DFT results

ordered Al0.5Ga0.5As (Cm), Cm ordering, 56% unlike pairs by PBEsol+D3(BJ) (remark: doubtful: it includes the strain energy of another functional's geometry) -> ΔE_f -0.32 eV per atom
WCoGe (P-62m) by BLYP (remark: doubtful: it includes the strain energy of another functional's geometry) -> ΔE_f 0.29 eV per atom
BaCa2Bi2 (Cmc21) by MACE-MPA-0 (machine-learned potential) -> ΔE_f -0.91 eV per atom
NbZr2Mo3N6 (P3m1) by GGA-PBE -> ΔE_f -0.74 eV per atom
WTaS2Te2 (P3m1) by PBE+D3(BJ) -> ΔE_f -0.58 eV per atom
TiTaRu2 (P4/mmm) by r2SCAN+SOC (remark: doubtful: it includes the strain energy of another functional's geometry) -> ΔE_f -0.61 eV per atom
WMoN2Br2 (P-6m2) by PBE+D3(BJ) -> ΔE_f 0.23 eV per atom
BaHfZn2 (P4/mmm) by GGA-PBE -> ΔE_f -0.04 eV per atom
Mg2Cu (P6222) by GGA-PBE (remark: doubtful: it includes the strain energy of another functional's geometry) -> ΔE_f -0.05 eV per atom; vs experiment: Mg2Cu (Fddd): formation enthalpy -28.8 kJ/mol (298 K)
In10GaGe (C2) by AM05 -> ΔE_f 0.05 eV per atom
TaPt2Se4Te2 (C2/m) by rSCAN (remark: doubtful: it includes the strain energy of another functional's geometry) -> ΔE_f -0.38 eV per atom
BeZn4Se5 (I-4m2) by vdW-DF-cx (remark: doubtful: it includes the strain energy of another functional's geometry) -> ΔE_f -0.67 eV per atom